DFT results

Compound & Space group & Functional & Result \\
\hline
SrNiRhGe2 & P4/nmm & r²SCAN & E_f -0.7 eV/atom \\
Y2Al3Ge2 & C2/m & r²SCAN & ε_1 at 633 nm 4.3; imaginary part of the dielectric constant at a wavelength of 633 nm 28 \\
Y2PtAs2 & P63mc & r²SCAN & volume 22 Å³ per atom \\
Sc5Ni2Te & I4/mcm & r²SCAN & volume-normalized absorption cross section of a small nanosphere in water (400–700 nm) 17 μm²/μm³; volume-normalized absorption cross section of a small nanosphere in water (700–1350 nm) 6.0 μm²/μm³ \\